Q: What does r2SCAN give for a B₈CHgTi₆(0001) slab in R3m, rhombohedral?
A: The surface energy γ is 1.77 J/m².

Q: What does r2SCAN give for an Al₅Ga₆MgNb₃O₂₄(201̄) slab in Cm, monoclinic?
A: The surface energy γ is 1.05 J/m².

Q: What does r2SCAN give for a Ga₂GeP₄Zn(102) slab in I4̄, tetragonal?
A: The surface energy γ is 0.91 J/m².

Task: estimate the r²SCAN+rVV10 result for the (110) surface of Cs3BiTe3 in C2/c.
Answer: surface energy γ 0.18 J/m²

Task: estimate the PBEsol result for the (110) surface of Li7MgCu4Ge4 in P-43m.
Answer: surface energy γ 1.00 J/m²

Q: What does r2SCAN give for the (01-12) surface of Ba3Ir2O9 in R3m (remark: may be polar)?
A: The surface energy γ is 0.67 J/m².

Task: estimate the r²SCAN+rVV10 result for a Cd₂ISb(110) slab in I4̄2d, tetragonal (remark: perhaps lowered by a distortion).
Answer: surface energy γ 0.30 J/m²

Q: What does PBEsol give for the (101̄2) surface plane of titanium vanadium molybdenum carbide (Ti₂VMo₂C₄) in P3̄m1, trigonal?
A: The surface energy γ is 2.36 J/m².

Q: What does r2SCAN give for the (0001) surface of LiSr6Y2O9 in P-31m?
A: The surface energy γ is 0.73 J/m².

Task: estimate the r2SCAN result for the (130) surface of Li4ZnGa2 in Cmcm.
Answer: surface energy γ 0.68 J/m²

Q: What does r2SCAN give for the (131) surface of V3Mo3C5 in Cm?
A: The surface energy γ is 1.68 J/m².

Task: estimate the r2SCAN result for the (112̄0) surface plane of neodymium osmium iridium antimonide (NdOs₃IrSb₁₂) in R3̄, rhombohedral (remark: may be polar).
Answer: surface energy γ 1.16 J/m²

Q: What does r2SCAN give for an Ir₂PtSb₃TaY₂(001) slab in I4̄m2, tetragonal (remark: may be polar)?
A: The surface energy γ is 1.30 J/m².

Q: What does r²SCAN+rVV10 give for the (001) surface of RbTlGa2Te3 in P2/m (remark: may be polar)?
A: The surface energy γ is 0.64 J/m².

Q: What does r2SCAN give for an Al₂Ga₃La₂O₁₂Y(101) slab in I4₁/acd, tetragonal (remark: may be polar)?
A: The surface energy γ is 1.72 J/m².

Task: estimate the r²SCAN+rVV10 result for the (10-1) surface of (C2H6)(CH4)(HCl)2(PBrF2) in P1.
Answer: surface energy γ 0.06 J/m²